Simulation summary

## 4H-SiC (P63mc), interstitial H next to interstitial N, 4H polytype, charge +1, spin 1/2, about Cs symmetry, nucleus: C with 4 Si at 1.85 to 1.91 Å, 3.73 Å from the atom with the most spin, mean of 2 alike
DD-PBE0 on HSE06 geometries results
isotropic ¹³C hyperfine coupling a: 15.6 MHz
axial ¹³C hyperfine coupling b (A∥ = a + 2b): 4.86 MHz
net spin on the atom (in its Voronoi cell): 0.044 electrons